PBE0 run on geikielite (MgTiO3), (11-20)-oriented surface, t_film = 10.2 Å finished: calculated minimum direct band gap = 5.268 eV; vs expt.: bulk MgTiO3 (R-3): band gap = 3.7 eV (298 K)
PET-OMat-S (machine-learned potential) run on In2PAs (R-3m) finished: average volume per atom = 22.5 Å^3/atom
DFT (PBE) run on GeSb2Te4 (R-3m), neutral Sb vacancy, 28-atom cell, from the pure elements finished: ΔE_f = 0.54 eV
optB86b-vdW run on InGaSSe (R3m) finished: hole effective mass m_h* harmonically averaged over directions = 0.263 mₑ
vdW-DF-cx run on TaWMo2S8 (Pmm2), neutral tantalum antisite on the molybdenum site (Ta_Mo) (site 1 of 2), 24-atom supercell (remark: doubtful) finished: DOS near E_F (about ±0.4 eV) = 0.339 states/eV per atom
DFT (r2SCAN) run on NiCu5 (C2/m), (100) surface, 11.4 Å film (remark: doubtful: it includes the strain energy of another functional's geometry) finished: E_surf = 1.85 J/m2
DFT (PBE) run on NbW(010) surface (Cmmm), t_film = 4.6 Å finished: DOS near E_F (about ±0.2 eV) = 1.247 states/eV per atom
DFT (PBE) run on TiCoGe (P-62m) finished: average volume per atom = 13.8 Å^3/atom
DFT (PBE) run on CuTe(110) surface (Fm-3m), t_film = 5.7 Å (remark: doubtful: it includes the strain energy of another functional's geometry) finished: E_surf = 0.50 J/m2
LAK run on ordered Rb0.5Na0.5F(110) surface (P4/mmm), t_film = 13.2 Å (remark: doubtful: it includes the strain energy of another functional's geometry) finished: E_surf = 0.03 J/m2
revPBE run on Ga3Te2Se, sheet finished: electron affinity (EA) = 3.35 eV
DFT (PBE) run on Ir5CoAl6 (Cmmm) finished: magnetic moment = 0.05 μB per atom
hybrid DFT (HSE06) run on ordered MgS0.5Te0.5(010) surface (Cm), t_film = 8.7 Å finished: electron affinity (EA) = 3.05 eV
BLYP run on Y2Sc5N7 (C2/m) (remark: doubtful: so small a gap may close between the k-points) finished: calculated bandgap energy = 0.10 eV
DFT (PBEsol) run on beta-tin-type InSb(100) surface, t_film = 11.6 Å finished: work function φ = 4.47 eV; vs expt.: InSb (F-43m): work function = 4.77 eV (300 K, photoelectric emission)
DFT (PBE) run on TaNbCTe (Imm2), (100) surface, 4.8 Å film finished: mean NN distance = 2.260 angstrom, film thickness (nucleus to nucleus) = 4.580 angstrom, shortest interatomic distance = 1.668 angstrom
DFT (PBEsol) run on CdHfO3 (R3c) finished: calculated largest spacing between adjacent energy levels near the Fermi level = 2.461 eV, calculated energy gap between occupied and unoccupied states = 2.461 eV
revPBE run on Li2GaPTe, (110)-cut slab, thickness: approx. 10 Å, indexing: ordered cell (remark: doubtful) finished: DOS near E_F (about ±0.2 eV) = 0.268 states/eV per atom
DFT (PBE) run on MoSn3S8 (R-3m), Al substituting for Sn, 1 in 6 finished: substitutional energy = -1.26 eV
r2SCAN+rVV10 run on Be3ZnSTeSe2 (Cm) finished: calculated bandgap energy = 2.10 eV
SevenNet-l3i5 (machine-learned potential) run on InN (F-43m), Ge substituting for N, 1 in 16 finished: substitutional energy = 2.01 eV
DFT (PBEsol) run on CoCuAl (F-43m), (110) surface, 7.7 Å film finished: DOS near E_F (about ±0.2 eV) = 1.117 states/eV per atom
DFT (LDA) run on CrPS4 (C2/m), ultrathin sheet, 2 ML finished: electron affinity (EA) = 5.17 eV
hybrid DFT (HSE06) run on Al5PAs3Sb(010) surface (Imm2), t_film = 6.1 Å finished: calculated minimum direct band gap = 0.881 eV